Simulation summary

AgAuSn (space group R3̄m, #166) by LDA -> near-Fermi-level density of states (DOS, window half-width ≈ 0.2 eV) 0.315 states/eV per atom